Within r²SCANh, trigonal CsFe(SO₄)₂ (P3̄) is found to have a magnetic moment of 0.00 μ_B/atom.
Within r²SCAN+rVV10, monoclinic Eu₂SiSe₄ (P2₁/m) (remark: the magnetic order is undecided) is found to have a magnetic moment of 2.00 μ_B/atom.
Within PBE, rhombohedral calcium scandium telluride (CaSc₂Te₄) (R3̄m) is found to have a magnetic moment of 0.00 μ_B/atom.
Within r2SCAN, NaZnZr2F11 (C2/m) is found to have a magnetic moment of 0.00 μ_B/atom.
Within r²SCAN+rVV10, half-Heusler ZrCoSb (F4̄3m) is found to have a magnetic moment of 0.00 μ_B/atom.
Within PBE, rhombohedral Y₂Co₃Zn₁₄ intermetallic (R3̄m) is found to have a magnetic moment of 0.00 μ_B/atom.
Within r²SCAN+rVV10, tetragonal hafnium aluminum telluride (Hf₅AlTe₂) (I4/mcm) is found to have a magnetic moment of 0.00 μ_B/atom.
Within HSEsol, InBr (Cmcm) is found to have a magnetic moment of 0.00 μ_B/atom.
orthorhombic potassium scandium oxide (KScO₂) (Pna2₁) was studied in r2SCAN, where its magnetic moment equals 0.00 μ_B/atom.
La2SiCl2 (P-3m1) was studied in r2SCAN, where its magnetic moment equals 0.00 μ_B/atom.
Within r²SCAN+U+rVV10, rhombohedral thallium manganese chloride (TlMnCl₄) (R3̄) is found to have a magnetic moment of 0.67 μ_B/atom.
rhombohedral CrV(BO₃)₂ (R3̄) was studied in HSE06, where its magnetic moment equals 0.50 μ_B/atom.